formula  space group  functional  energy of mixing from TlBr and TlCl in the Fm-3m structure [meV/atom]
Tl<sub>4</sub>Br<sub>3</sub>Cl  Pm-3m  PBEsol  5.584